Hg5SeS4 (P3m1) / HSE06 / calculated least direct gap: 0.08 eV / calculated band gap with spin-orbit coupling: 0.00 eV
orthorhombic Mn<sub>2</sub>CoO<sub>6</sub> (Cmce, No. 64) / HSE06 / calculated least direct gap: 2.85 eV
orthorhombic NbTiLaO<sub>6</sub> (Pna2<sub>1</sub>, No. 33) / r²SCAN / calculated least direct gap: 3.37 eV
tetragonal IrSnRhO<sub>6</sub> (P4<sub>2</sub>nm, No. 102) / HSE06 / calculated least direct gap: 0.89 eV
monoclinic RuSnTe (P2<sub>1</sub>/c, No. 14) / HSE06 / calculated least direct gap: 0.73 eV / calculated band gap with spin-orbit coupling: 0.64 eV / calculated least direct gap with spin-orbit coupling: 0.75 eV
trigonal Mg<sub>2</sub>BaRb<sub>3</sub>H<sub>9</sub> (P-3m1, No. 164) / r²SCAN / calculated least direct gap: 2.84 eV
vacancy-ordered double perovskite rubidium hexabromopalladate / HSE06 / calculated least direct gap: 1.32 eV / calculated band gap with spin-orbit coupling: 1.23 eV
orthorhombic Ga<sub>3</sub>K<sub>3</sub>As<sub>4</sub> (Pnna, No. 52) / r2SCAN+rVV10 / calculated least direct gap: 1.49 eV
BiAsO3 (P21/c) / HSE06 / calculated least direct gap: 4.07 eV / calculated band gap with spin-orbit coupling: 3.20 eV / calculated least direct gap with spin-orbit coupling: 3.57 eV
LiPuF4 (I41/a) / HSE06 / calculated least direct gap: 3.72 eV
Ba2AsBr (R-3m) / HSE06 / calculated least direct gap: 1.78 eV / calculated band gap with spin-orbit coupling: 1.75 eV
tetragonal CdBaSbH (P4/nmm, No. 129) / HSE06 / calculated least direct gap: 0.37 eV / calculated band gap with spin-orbit coupling: 0.23 eV / calculated least direct gap with spin-orbit coupling: 0.23 eV
C15H12N4O4 (P-1) / HSE06 / calculated least direct gap: 3.45 eV / calculated band gap with spin-orbit coupling: 3.44 eV
monoclinic V<sub>3</sub>CrLi<sub>2</sub>O<sub>8</sub> (C2/c, No. 15) / HSE06 / calculated least direct gap: 1.59 eV
cubic Al<sub>2</sub>MnTe<sub>4</sub> (Fd-3m, No. 227) / HSE06 / calculated least direct gap: 1.21 eV / calculated band gap with spin-orbit coupling: 0.83 eV
trigonal SnPt<sub>3</sub>Tl<sub>2</sub>S<sub>6</sub> (P-3m1, No. 164) / HSE06 / calculated least direct gap: 1.88 eV / calculated band gap with spin-orbit coupling: 1.73 eV / calculated least direct gap with spin-orbit coupling: 1.82 eV
triclinic Co<sub>2</sub>Mn<sub>3</sub>FeP<sub>6</sub>O<sub>24</sub> (P1, No. 1) / HSE06 / calculated least direct gap: 2.17 eV
orthorhombic TcUCr<sub>2</sub>O<sub>8</sub> (Cmmm, No. 65) / HSE06 / calculated least direct gap: 1.55 eV
triclinic EuGeS<sub>3</sub> (P-1, No. 2) / HSE06 / calculated least direct gap: 1.88 eV
rhombohedral MgCsH<sub>3</sub> (R-3m, No. 166) / HSE06 / calculated least direct gap: 4.27 eV / calculated band gap with spin-orbit coupling: 3.67 eV
monoclinic Ac<sub>2</sub>TmCs<sub>3</sub>Se<sub>6</sub> (C2/m, No. 12) / HSE06 (remark: 4f levels left out) / calculated least direct gap: 3.22 eV / calculated band gap with spin-orbit coupling: 2.83 eV / calculated least direct gap with spin-orbit coupling: 3.09 eV
monoclinic FeNaKO<sub>3</sub> (C2/c, No. 15) / HSE06 / calculated least direct gap: 2.48 eV
orthorhombic CrGaZnO<sub>4</sub> (Imma, No. 74) / HSE06 / calculated least direct gap: 4.44 eV
monoclinic TcCa<sub>2</sub>Na<sub>3</sub>O<sub>6</sub> (C2/m, No. 12) / HSE06 / calculated least direct gap: 1.75 eV
rhombohedral RbIF<sub>2</sub> (R-3m, No. 166) / HSE06 / calculated least direct gap: 3.53 eV / calculated band gap with spin-orbit coupling: 3.19 eV / calculated least direct gap with spin-orbit coupling: 3.23 eV
tetragonal Al<sub>2</sub>TeSe<sub>2</sub> (I4<sub>1</sub>md, No. 109) / HSE06 / calculated least direct gap: 3.40 eV / calculated band gap with spin-orbit coupling: 3.14 eV / calculated least direct gap with spin-orbit coupling: 3.20 eV
orthorhombic CuBa<sub>2</sub>Li<sub>7</sub>N<sub>4</sub> (Imm2, No. 44) / HSE06 / calculated least direct gap: 1.40 eV / calculated band gap with spin-orbit coupling: 1.33 eV
monoclinic MgCaBr<sub>4</sub> (C2/m, No. 12) / HSE06 / calculated least direct gap: 5.30 eV / calculated band gap with spin-orbit coupling: 5.17 eV / calculated least direct gap with spin-orbit coupling: 5.17 eV
orthorhombic PtK<sub>2</sub>Te<sub>2</sub> (Immm, No. 71) / HSE06 / calculated least direct gap: 1.99 eV / calculated band gap with spin-orbit coupling: 1.45 eV / calculated least direct gap with spin-orbit coupling: 1.88 eV
orthorhombic TiMnSr<sub>4</sub>O<sub>8</sub> (Cmmm, No. 65) / HSE06 / calculated least direct gap: 3.27 eV
monoclinic TiGa<sub>2</sub>O<sub>5</sub> (P2<sub>1</sub>, No. 4) / HSE06 / calculated least direct gap: 4.84 eV / calculated band gap with spin-orbit coupling: 4.84 eV
cubic CdHgCs<sub>2</sub>Cl<sub>6</sub> (Fm-3m, No. 225) / HSE06 / calculated least direct gap: 1.74 eV / calculated band gap with spin-orbit coupling: 1.71 eV / calculated least direct gap with spin-orbit coupling: 1.71 eV